Computed values

With DFT (r2SCAN), we obtain for Al substituting for Si (site 1 of 4) in Ge2Si2C [Imm2] (1 in 20) a substitutional energy of 0.49 eV. With PET-OMat-S (machine-learned potential), we obtain for a Cu atom occupying a Co lattice site (3-fold site) in Mn2Co21B6 [Fm-3m] (1-in-21 replacement) a substitutional energy of 0.62 eV. With AM05, we obtain for an Au atom occupying a Mg lattice site (4-fold site) in ordered Mg2.5Zn0.5Ga [P6_3/mmc] (1-in-30 replacement) (remark: doubtful: it includes the strain energy of another functional's geometry) a substitutional energy of -0.67 eV. Calculations on a neutral vacancy on the Al sublattice (site 4 of 5) in ScAl5N6 [P3m1] (48-site supercell) with hybrid DFT (HSE06) yield a calculated widest DOS gap near the Fermi level E_F of 1.373 eV, a calculated gap between the highest occupied and lowest unoccupied levels of 1.373 eV, a net spin magnetization integrated over the cell of 3 Bohr magnetons and a maximum atom-resolved spin moment of 0.639 Bohr magnetons.